First-principles data

Formula & Space group & System & Functional & WF [eV] \\
\hline
Zr₃Te & - & film, in (110) orientation,, ~10 Å thick, outermost Te replaced by Se & GGA-PBEsol & 3.8 \\
LaIrSn & P6̄2m, #189 & (101̄0) facet, 19.3 Å thick & r2SCAN meta-GGA & 2.8 \\